First-principles data

GaPSe₂S₂(1 0 0) surface (P2₁/c, monoclinic), slab: large by the study of adsorption in HSE06 (starting from r²SCAN+rVV10's structures) → HSE06 adsorption energy of CO 0.00 eV
BaGa2As2 (P21/c), (121) surface by the study of adsorption in HSE06 (starting from r²SCAN's structures) → HSE06 adsorption energy of CO -0.21 eV
Ti₃Sm₂Na₂O₁₀(0 0 1) surface (I4/mmm, tetragonal) by the study of adsorption in HSE06 (starting from r²SCAN's structures) → HSE06 adsorption energy of CO -0.12 eV
InSbTe₃(112̄0) surface (R3m, rhombohedral) by the study of adsorption in HSE06 (starting from r²SCAN+rVV10's structures) → HSE06 adsorption energy of CO -0.05 eV
SnZnAg₂Te₄(1 0 0) surface (I4̄, tetragonal) by the study of adsorption in HSE06 (starting from r²SCAN's structures) → HSE06 adsorption energy of CO -0.30 eV
MoNb₂Ti₃B₄(0 1 2) surface (P2/m, monoclinic) by the study of adsorption in HSE06 (starting from r²SCAN's structures) → HSE06 adsorption energy of CO -2.92 eV
nickel thiocyanate (Ni(SCN)₂) (C2/m, monoclinic), (0 0 1) face by the study of adsorption in HSE06 (starting from r²SCAN+rVV10's structures) → HSE06 adsorption energy of CO 0.00 eV
ordered Hg₀.₈Cd₀.₂Te₀.₂Se₀.₈(112̄0) surface (R3m, rhombohedral), slab: large by the study of adsorption in HSE06 (starting from r²SCAN+rVV10's structures) → HSE06 adsorption energy of CO -0.15 eV
BiRhDy(112̄1) surface (P6̄2m, hexagonal) by the study of adsorption in HSE06 (starting from r²SCAN's structures) (remark: on one of two sides that nearly tie) → HSE06 adsorption energy of CO -1.865 eV, HSE06-calculated ΔE_H* − ΔE_CO* 1.23 eV
Zr₄N₃(3 1 1̄) surface (C2/m, monoclinic) by the study of adsorption in HSE06 (starting from r²SCAN's structures) → HSE06 adsorption energy of CO -3.542 eV
ordered Mg₀.₂₅Cd₀.₇₅Te(1 0 0) surface (P4̄3m, cubic) by the study of adsorption in HSE06 (starting from r²SCAN+rVV10's structures) → HSE06 adsorption energy of CO -0.04 eV
Sn₂AgTe₃(1 0 3) surface (Immm, orthorhombic) by the study of adsorption in HSE06 (starting from r²SCAN+rVV10's structures) → HSE06 adsorption energy of CO -0.01 eV